Within DFT-PBE, Ba2Ag3Ge5 [P-4m2] is found to have an atomic volume of 23.7 Å³/atom.